BH2OC(CH3)(CHC(CH3)(O)) adsorbed on Ru(10-15) by optB88-vdW//rev-vdW-DF2 (remark: the same calculation in rev-vdW-DF2 missed its lab check) -> adsorption energy, with more negative values meaning stronger binding -2.92 eV, energy of formation from BH3(g), H2O(g), CH4(g) and H2(g) 0.55 eV
amorphous In-Ga-Zn-O (In:Ga:Zn = 5:1:3), O atom (bonded to 2 In and 2 Zn; 3.85 Å from the defect) at interstitial H (charge +1; as a hydroxyl; nearest metals Zn at 2.2 Å, Ga at 2.4 Å, In at 2.5 Å, In at 2.8 Å and In at 2.9 Å) by r2SCAN (remark: such values missed their lab check; a learned potential made the glass) -> ¹⁷O quadrupolar coupling constant C_Q 2.03 MHz, EFG asymmetry parameter η 0.49
cobalt disilicide (Fm-3m), interstitial Ni (Ni_{i}) diffusion by PBEsol on r²SCAN geometries (remark: not checked against measurements) -> migration barrier in all three dimensions 2.90 eV, formation energy of the highest transition state for Ni migration, referenced to bulk Ni 1.96 eV
GaAs (F-43m) with Se replacing 3.7% of the As atoms (8.1×10²⁰ cm⁻³), neutral dopants in a periodic supercell, undoped r2SCAN lattice parameters, without SOC by LAK on r²SCAN geometries (remark: the same calculation in HSE06 missed its lab check) -> calculated shift in band-gap energy when the undoped host is given as many electrons, balanced by a uniform positive background charge -0.008 eV